Formula, System, Theory, Remark, "EB(O 1s) (adsorbate-free surface E_vac = 0, calibrated to one experimental line) [eV]", Oxygen 1s core-electron binding energy shift (ΔCEBE) from the same level in the substrate [eV]
(101)-oriented α-cristobalite SiO2 with a single-silanol surface concentration of 4.9 × 10¹⁴ cm⁻², "surface O atom (bonded to Si, and to Hf of the adsorbate; 0.3 Å below the adsorbate-free surface's top heavy atom) beside the adsorbed product of the step O-Hf(NEt2)3* → O-Hf(NHEt)(NEt2)2* + CH2=CH2 (earlier: Hf(NEt2)4 binds at O-H and loses NEt2 as HNEt2), θ = 0.61 nm⁻²", HSE06 ΔSCF on r2SCAN+rVV10 geometries, "its lab check passed, but had no case like this; the product may have lower forms", 536.31, -1.64